formula & symmetry & functional & remark & volume per atom [Å³/atom] \\
\hline
HfNCl & R-3m & optB88-vdW & doubtful: it relaxed to a cell whose proportions differ from the given one's by over 8% & 16.9 \\